Simulation summary

crystal & space group & method & AFM ordering temperature (TN) [K] & magnetic transition temperature (MFA) [K] & paramagnetic Curie temperature θp [K] & width of the magnon spectrum [meV] & maximum magnon velocity [km s⁻¹] \\
\hline
Sr2Mn3O8 & C2/m & r2SCAN+U & 14 & 33 & 7.2 & 10 & 1.7 \\